{"compound": "3C-silicon carbide", "system": "Fe substitutional on Si (Fe(Si)), spin state with total moment 4 μB for defect charge 0 and 5 μB for defect charge -1", "method": "HISS + one-dimensional multiphonon theory with HSE06 coupling", "remark": "from an extrapolated curve; other routes probably dominate; such values missed their lab check badly, and real capture can be far faster", "direct multiphonon capture cross-section at 300 K (hole capture at charge -1) [cm²]": 8.8e-17}
{"compound": "monoclinic gallium(III) oxide", "system": "Sb substitutional on Ga (Sb(Ga)), at the Ga site with 6 O neighbors (average distance 2.00 Å), spin moment 0 μB in the +2 charge state and 1 μB in the +1 charge state", "method": "HSE06 + one-dimensional multiphonon theory", "remark": "one charge is never the lowest (negative U); from an extrapolated curve; near or past the s-wave limit, so it only shows fast capture; such values missed their lab check badly, and real capture can be far faster", "direct multiphonon capture cross-section at 300 K (electron capture at charge +2) [cm²]": 1.1e-12, "direct multiphonon capture cross-section at 150 K (electron capture at charge +2) [cm²]": 1.4e-12, "direct multiphonon capture cross-section at 450 K (electron capture at charge +2) [cm²]": 1e-12, "direct multiphonon capture coefficient at 300 K (electron capture at charge +2) [cm³/s]": 2.4e-05, "activation energy of the capture cross-section near 300 K (electron capture at charge +2) [eV]": 0.00}